Calculated properties

| formula | space group | system | theory | result |
|---|---|---|---|---|
| Cu2MgIn2S5 | Cm | (010) surface | r2SCAN+rVV10 | E_surf 0.71 J m-2 |
| Sr3Cu4As4 | Immm, No. 71 | - | r2SCAN meta-GGA | formation energy -0.70 eV atom⁻¹ |
| CdAlSbSe | R3m, No. 160 | - | AMSET without the carriers' screening of phonons (r2SCAN's bands fitted to HSE06's, with spin-orbit coupling) | ratio of POP to total scattering rate for electrons in the pristine crystal at T = 600 K 97 %; n-type power factor anisotropy at 600 K (AMSET, best-axis peak over worst-axis value at the same doping) 1.4; AMSET-calculated best-axis power factor (PF) at 600 K, maximized over electron concentration 8.1 μW/(cm K²); electron conductivity σ_n at 600 K (10¹⁹ electrons/cm³, AMSET) 231 S/cm; AMSET-calculated mobility at 600 K for an electron concentration of 10¹⁹ cm⁻³ 144 cm2/V·s |
| Y3Cu5(0 4 1) surface | Cmcm, No. 63 | - | r2SCAN meta-GGA | E_surf 1.23 J m-2 |
| Sr2PbO4-type Cd2SnO4(1 1 0) surface | - | - | r2SCAN meta-GGA | E_surf 1.34 J m-2 |
| Mg2B | P-3m1, No. 164 | - | GGA-PBEsol | bulk modulus B_0 65 GPa |
| CaTa4O10 | P1, No. 1 | - | r2SCAN meta-GGA | formation energy -3.01 eV atom⁻¹ |
| hexagonal YInO3 | P6_3cm, No. 185 | - | phonons at Γ and the response to a field (r2SCAN) | zero-frequency dielectric constant ε(0) given to AMSET 12.6; effective polar optical phonon energy 66 meV |